formula  symmetry  system  functional  remark  result
In3Ga2AlP6  P3m1  -  r2SCAN  -  a-axis length 4.015 angstrom; unit-cell parameter c 19.74 angstrom
VFe3N  P4/mmm  -  optB88-vdW  doubtful  density of electronic states g(E) within roughly 0.4 eV on either side of the Fermi level 1.092 states/eV per atom; spin polarization near the Fermi level -8.55 %; highest spin moment of any atom 2.391 μB
InGaAlAs3  -  (100) film, about 8 Å thick ({100} on the underlying tetragonal axes), with P for the outermost As  LDA  -  electron affinity (EA) 4.2 eV
Hf2ZrNb2S10  P1  neutral hafnium-on-niobium antisite defect (Hf(Nb)) (site 1 of 2), 30-atom host supercell  LDA  -  density of electronic states g(E) within roughly 0.4 eV on either side of the Fermi level 0.259 states/eV per atom
zirconium pentatelluride (ZrTe5)  -  neutral vacant tellurium site (Vac(Te)) (next to 1 Te and 2 Zr) in a sheet, Zr-rich environment, 36 atoms per supercell  MACE-MPA-0 (machine-learned potential)  -  ΔE_f 0.2 eV
ordered Hf1.5Zr0.5Mo0.5W0.5N3  R3  neutral vacant molybdenum site (Vac(Mo)), supercell size: 48 atoms, reference: pure elements  PET-OMat-S (machine-learned potential)  doubtful: the cell's symmetry or starting geometry may have kept it from a lower structure  ΔE_f -0.3 eV
Cd6Se5Te  P1  neutral vacant selenium site (Vac(Se)) (site 5 of 5), 24-atom host supercell  HSE06@PBE  -  theoretical max. energy gap near E_F 1.378 eV; theoretical electronic gap between occupied and empty levels 1.378 eV
Cd2SbPS6  Cm  sheet, 1 layer  HSEsol  doubtful  E_vac − E_VBM 6.9 eV